formula; case; functional; remark; result
hydroxylated α-Al2O3(1-102) substrate with 4.1 × 10¹⁴ terminal and 4.1 × 10¹⁴ bridging OH groups per cm²; "surface Al atom (bonded to 6 O; 1.7 Å below the adsorbate-free surface's top heavy atom) beside reacted HCl (split into Cl (on Al) and H (on O)), coverage 0.82 per nm²"; PBEsol ΔSCF on r2SCAN+rVV10 geometries; "its lab check passed, but had no case like this; other products may be lower"; binding energy offset of the aluminum 2p3/2 photoemission peak from the substrate's own peak 0.25 eV
clean AlN(10-10) slab; "surface Al atom (bonded to 3 N, and to F of the adsorbate; 0.1 Å above the adsorbate-free surface's top heavy atom) beside reacted hexafluoroacetylacetone (enol) (split into C5H2F5O2 (on Al and N) and F (on Al)), coverage 1.08 per nm²"; r2SCAN ΔSCF on r2SCAN+rVV10 geometries; "its lab check passed, but had no case like this; other products may be lower"; "binding energy offset of the aluminum 2p3/2 photoemission peak from the substrate's own peak -0.07 eV; Al 2p3/2 CLS in the initial-state approximation, relative to the substrate peak -0.50 eV; final-state contribution to the Al 2p3/2 core-level shift relative to the substrate peak 0.43 eV"